Computed values

B on N's site in BN in F-43m (in its lowest form at each charge) was studied in DFT-r2SCAN (remark: not checked against measurements), where its relaxation volume (charge -2, Fermi level at the valence band top) equals 5.7 Å³, its relaxation volume (charge -2, Fermi level at the conduction band bottom) equals 4.7 Å³, its slope of the formation energy with tensile biaxial strain in the (001) plane (charge -2, Fermi level at the valence band top) equals -220 meV/% and its slope of the formation energy with tensile strain under uniaxial stress along [110] (charge -2, Fermi level at the valence band top) equals -111 meV/%.
Within DFT-HSE06, the vacancy-hydrogen pair (V<sub>La</sub>–H<sub>i</sub>) in rhombohedral LaAlO<sub>3</sub> in R-3c (in its lowest form at each charge) (remark: rough, as the host's stress is far from linear; not checked against measurements) is found to have a relaxation volume (charge -2, Fermi level at the valence band top) of 0.6 Å³, a relaxation volume (charge -2, Fermi level at the conduction band bottom) of 3.6 Å³, a slope of the formation energy with tensile biaxial strain in the (001) plane (charge -2, Fermi level at the valence band top) of 69 meV/%, a slope of the formation energy with tensile strain under uniaxial stress along [100] (charge -2, Fermi level at the valence band top, minimum over orientations) of -55 meV/% and a slope of the formation energy with tensile strain under uniaxial stress along [100] (charge -2, Fermi level at the valence band top, maximum over orientations) of 51 meV/%.
Iridium at the gallium position (Ir<sub>Ga</sub>) in InGaZnO<sub>4</sub> in P2/m (with its cations ordered, in its lowest form at each charge) was studied in DFT-HSE06 (remark: not checked against measurements), where its relaxation volume (charge +1, Fermi level at the valence band top) equals 6.8 Å³ and its relaxation volume (charge +1, Fermi level at the conduction band bottom) equals 10.5 Å³.
Within DFT-HSE06, the sodium-vacancy pair (Na<sub>Mg</sub>–V<sub>O</sub>) in MgO (in its lowest form at each charge) (remark: not checked against measurements) is found to have a relaxation volume (charge 0) of 6.2 Å³.
Within DFT-r2SCAN, cobalt at the tantalum position (Co<sub>Ta</sub>) in theta-TaN (remark: not checked against measurements) is found to have a relaxation volume of -2.4 Å³, a local moment on the solute of 1.4 μB, a change in the total moment from the defect of 0.5 μB, a slope of the formation energy with tensile biaxial strain in the (001) plane of 31 meV/% and a slope of the formation energy with tensile strain under uniaxial stress along [100] of 11 meV/%.
The potassium interstitial (K<sub>i</sub>) in α-quartz SiO<sub>2</sub> (in its lowest form at each charge) was studied in DFT-HSE06 (remark: a doubtful state; depends on the cell's size; not checked against measurements), where its relaxation volume (charge -1, Fermi level at the valence band top) equals 57.6 Å³, its relaxation volume (charge -1, Fermi level at the conduction band bottom) equals 40.8 Å³, its slope of the formation energy with tensile biaxial strain in the (001) plane (charge -1, Fermi level at the valence band top) equals -245 meV/%, its slope of the formation energy with tensile strain under uniaxial stress along [100] (charge -1, Fermi level at the valence band top, minimum over orientations) equals -173 meV/% and its slope of the formation energy with tensile strain under uniaxial stress along [100] (charge -1, Fermi level at the valence band top, maximum over orientations) equals -58 meV/%.
Within DFT-r2SCAN, the aluminum-nitrogen pair (Al<sub>Si</sub>–N<sub>Si</sub>) in Si (in its lowest form at each charge) is found to have a relaxation volume (charge -1, Fermi level at the valence band top) of -14.3 Å³, a relaxation volume (charge -1, Fermi level at the conduction band bottom) of -11.4 Å³, a slope of the formation energy with tensile biaxial strain in the (001) plane (charge -1, Fermi level at the valence band top, minimum over orientations) of 92 meV/%, a slope of the formation energy with tensile biaxial strain in the (001) plane (charge -1, Fermi level at the valence band top, maximum over orientations) of 143 meV/%, a slope of the formation energy with tensile strain under uniaxial stress along [110] (charge -1, Fermi level at the valence band top, minimum over orientations) of -12 meV/% and a slope of the formation energy with tensile strain under uniaxial stress along [110] (charge -1, Fermi level at the valence band top, maximum over orientations) of 114 meV/%.
Antisite yttrium on the aluminum sublattice (Y<sub>Al</sub>) in Al<sub>2</sub>Y in Fd-3m was studied in DFT-r2SCAN, where its relaxation volume (192-site supercell) equals 20.6 Å³ and its distance from the defect atom to the nearest Al atom equals 2.89 Å.
A lattice vacancy (V<sub>Al</sub>) in Al (in the lowest form on its migration path) was studied in RPBE (remark: the same calculation in PBEsol missed its lab check), where its relaxation volume equals -4.8 Å³.
Within DFT-HSE06, the zinc interstitial (Zn<sub>i</sub>) in diamond (C) (in the lowest form on its migration path) (remark: the same calculation in r2SCAN missed its lab check) is found to have a relaxation volume (charge +2, Fermi level at the valence band top) of 15.8 Å³ and a relaxation volume (charge +2, Fermi level at the conduction band bottom) of 17.5 Å³.
The ruthenium interstitial (Ru<sub>i</sub>) in 4H-SiC (in its lowest form at each charge) was studied in DFT-HSE06 (remark: not checked against measurements), where its relaxation volume (charge -1, Fermi level at the valence band top) equals 17.9 Å³, its relaxation volume (charge -1, Fermi level at the conduction band bottom) equals 17.6 Å³, its slope of the formation energy with tensile biaxial strain in the (001) plane (charge -1, Fermi level at the valence band top) equals -457 meV/%, its slope of the formation energy with tensile strain under uniaxial stress along [100] (charge -1, Fermi level at the valence band top, minimum over orientations) equals -206 meV/% and its slope of the formation energy with tensile strain under uniaxial stress along [100] (charge -1, Fermi level at the valence band top, maximum over orientations) equals -141 meV/%.
A titanium monovacancy (V<sub>Ti</sub>) in cubic TiC was studied in RPBE (remark: not checked against measurements), where its relaxation volume equals -0.5 Å³, its slope of the formation energy with tensile biaxial strain in the (001) plane equals 10 meV/% and its slope of the formation energy with tensile strain under uniaxial stress along [100] equals 4 meV/%.
W on Al's site in Ru2Al3 in I4/mmm (the 4e Al site) was studied in DFT-r2SCAN, where its relaxation volume (245-site supercell) equals 4.4 Å³, its distance from the defect atom to the nearest Ru atom equals 2.51 Å and its Bader charge of the W defect atom equals 0.36 e.
Within DD-r2SCAN, the fluorine-phosphorus pair (F<sub>N</sub>–P<sub>N</sub>) in GaN (in its lowest form at each charge) (remark: not checked against measurements) is found to have a relaxation volume (charge 0) of 19.3 Å³, a slope of the formation energy with tensile biaxial strain in the (001) plane (charge 0) of -303 meV/%, a slope of the formation energy with tensile strain under uniaxial stress along [100] (charge 0, minimum over orientations) of -173 meV/% and a slope of the formation energy with tensile strain under uniaxial stress along [100] (charge 0, maximum over orientations) of 10 meV/%.
Arsenic at the aluminum position (As<sub>Al</sub>) in alpha-Al<sub>2</sub>O<sub>3</sub> in R-3c (in its lowest form at each charge) was studied in DFT-r2SCAN (remark: not checked against measurements), where its relaxation volume (charge -1, Fermi level at the valence band top) equals 12.9 Å³ and its relaxation volume (charge -1, Fermi level at the conduction band bottom) equals 4.9 Å³.
Within DFT-r2SCAN, In on Al's site in wurtzite AlN in P63mc (in its lowest form at each charge) (remark: not checked against measurements) is found to have a relaxation volume (charge 0) of 9.0 Å³, a slope of the formation energy with tensile biaxial strain in the (001) plane (charge 0) of -168 meV/% and a slope of the formation energy with tensile strain under uniaxial stress along [100] (charge 0) of -60 meV/%.
The oxygen interstitial (O<sub>i</sub>) in RhAl in Pm-3m (most stable site, O next to 2 Al) was studied in DFT-r2SCAN (remark: rough, from a coarse k-mesh), where its relaxation volume equals 12.5 Å³.
Ru on Al's site in Al3Ti in I4/mmm (the 4d Al site, D022 structure) was studied in DFT-r2SCAN, where its relaxation volume (256-site supercell) equals -2.4 Å³, its distance from the defect atom to the nearest Al atom equals 2.68 Å and its Bader charge of the Ru defect atom equals -2.76 e.
Within DFT-PBEsol, In on Al's site in B2 RuAl in Pm-3m (remark: not checked against measurements) is found to have a relaxation volume of 6.6 Å³, a slope of the formation energy with tensile biaxial strain in the (001) plane of -95 meV/% and a slope of the formation energy with tensile strain under uniaxial stress along [100] of -32 meV/%.
Beryllium at a substitutional site (Be<sub>Fe</sub>) in ferrite (Fe) was studied in DFT-PBEsol (remark: the same calculation in RPBE missed its lab check), where its relaxation volume equals -3.4 Å³, its slope of the formation energy with tensile biaxial strain in the (110) plane equals 59 meV/% and its slope of the formation energy with tensile strain under uniaxial stress along [100] equals 14 meV/%.
Within DFT-HSE06, the vacancy-vacancy pair (V<sub>Be</sub>–V<sub>O</sub>) in bromellite (BeO) (in its lowest form at each charge) (remark: not checked against measurements) is found to have a relaxation volume (charge 0) of 5.2 Å³, a slope of the formation energy with tensile biaxial strain in the (001) plane (charge 0) of -126 meV/%, a slope of the formation energy with tensile strain under uniaxial stress along [100] (charge 0, minimum over orientations) of -70 meV/% and a slope of the formation energy with tensile strain under uniaxial stress along [100] (charge 0, maximum over orientations) of -36 meV/%.
Within DFT-HSE06, a vacancy of S next to a vacancy of S in zinc-blende ZnS in F-43m (in its lowest form at each charge) (remark: not checked against measurements) is found to have a relaxation volume (charge -2, Fermi level at the valence band top) of -39.5 Å³, a relaxation volume (charge -2, Fermi level at the conduction band bottom) of -59.8 Å³, a slope of the formation energy with tensile biaxial strain in the (001) plane (charge -2, Fermi level at the valence band top, minimum over orientations) of 112 meV/%, a slope of the formation energy with tensile biaxial strain in the (001) plane (charge -2, Fermi level at the valence band top, maximum over orientations) of 214 meV/%, a slope of the formation energy with tensile strain under uniaxial stress along [110] (charge -2, Fermi level at the valence band top, minimum over orientations) of 25 meV/% and a slope of the formation energy with tensile strain under uniaxial stress along [110] (charge -2, Fermi level at the valence band top, maximum over orientations) of 119 meV/%.
Within DFT-PBEsol, the fluorine interstitial (F<sub>i</sub>) in ZrSiO<sub>4</sub> in I4<sub>1</sub>/amd (in the lowest form on its migration path) (remark: a rival form or path lies close; not checked against measurements) is found to have a relaxation volume (charge -1, Fermi level at the valence band top) of 2.9 Å³ and a relaxation volume (charge -1, Fermi level at the conduction band bottom) of -1.2 Å³.
Within DFT-r2SCAN, the carbon-vacancy pair (C<sub>O</sub>–V<sub>O</sub>) in beta-Ga<sub>2</sub>O<sub>3</sub> in C2/m (in its lowest form at each charge) (remark: not checked against measurements) is found to have a relaxation volume (charge 0) of 10.0 Å³, a slope of the formation energy with tensile biaxial strain in the (001) plane (charge 0) of -168 meV/% and a slope of the formation energy with tensile strain under uniaxial stress along [100] (charge 0) of -72 meV/%.
Nickel at the yttrium position (Ni<sub>Y</sub>) in cubic Y<sub>2</sub>O<sub>3</sub> (in its lowest form at each charge) was studied in DFT-r2SCAN (remark: not checked against measurements), where its relaxation volume (charge -1, Fermi level at the valence band top) equals -7.5 Å³ and its relaxation volume (charge -1, Fermi level at the conduction band bottom) equals -11.8 Å³.
Co on Ni's site in MnP-type NiSi in Pnma was studied in DFT-PBEsol (remark: not checked against measurements), where its relaxation volume equals -0.7 Å³, its slope of the formation energy with tensile biaxial strain in the (001) plane equals 34 meV/% and its slope of the formation energy with tensile strain under uniaxial stress along [100] equals 2 meV/%.
Substitutional Sb on the Ge site at the (111) extrinsic stacking fault in Ge in Fd-3m (charge 0, with its carrier, as in a heavily doped crystal) was studied in r2SCAN (VASP), where its relaxation volume (far from the fault) equals 18.0 Å³.
Ni on Si's site in NbSi2 in P6222 was studied in DFT-r2SCAN, where its relaxation volume (243-site supercell) equals 0.2 Å³, its distance from the defect atom to the nearest Si atom equals 2.45 Å and its Bader charge of the Ni defect atom equals -0.43 e.
Ti on Hf's site next to interstitial F in monoclinic HfO2 in P21/c (in its lowest form at each charge) was studied in DFT-HSE06 (remark: not checked against measurements), where its relaxation volume (charge -2, Fermi level at the valence band top) equals 1.1 Å³ and its relaxation volume (charge -2, Fermi level at the conduction band bottom) equals 1.0 Å³.
F on O's site next to a vacancy of O in rutile SnO2 in P42/mnm (in its lowest form at each charge) was studied in DFT-HSE06 (remark: the pair may not be bound; not checked against measurements), where its relaxation volume (charge +3, Fermi level at the valence band top) equals 2.5 Å³, its relaxation volume (charge +3, Fermi level at the conduction band bottom) equals 29.0 Å³, its slope of the formation energy with tensile biaxial strain in the (001) plane (charge +3, Fermi level at the valence band top) equals 26 meV/%, its slope of the formation energy with tensile strain under uniaxial stress along [100] (charge +3, Fermi level at the valence band top, minimum over orientations) equals 3 meV/% and its slope of the formation energy with tensile strain under uniaxial stress along [100] (charge +3, Fermi level at the valence band top, maximum over orientations) equals 8 meV/%.
C on O's site in HfZrO4 in Pc (an ordered alloy, in its lowest form at each charge) was studied in DFT-r2SCAN (remark: not checked against measurements), where its relaxation volume (charge -2, Fermi level at the valence band top) equals 8.4 Å³, its relaxation volume (charge -2, Fermi level at the conduction band bottom) equals 4.2 Å³, its slope of the formation energy with tensile biaxial strain in the (001) plane (charge -2, Fermi level at the valence band top) equals -111 meV/% and its slope of the formation energy with tensile strain under uniaxial stress along [100] (charge -2, Fermi level at the valence band top) equals 19 meV/%.
O on P's site next to O on P's site in zinc-blende InP in F-43m (in its lowest form at each charge) was studied in DFT-r2SCAN, where its relaxation volume (charge +2, Fermi level at the valence band top) equals -21.5 Å³, its relaxation volume (charge +2, Fermi level at the conduction band bottom) equals 5.9 Å³, its slope of the formation energy with tensile biaxial strain in the (001) plane (charge +2, Fermi level at the valence band top, minimum over orientations) equals 69 meV/%, its slope of the formation energy with tensile biaxial strain in the (001) plane (charge +2, Fermi level at the valence band top, maximum over orientations) equals 91 meV/%, its slope of the formation energy with tensile strain under uniaxial stress along [110] (charge +2, Fermi level at the valence band top, minimum over orientations) equals -15 meV/% and its slope of the formation energy with tensile strain under uniaxial stress along [110] (charge +2, Fermi level at the valence band top, maximum over orientations) equals 83 meV/%.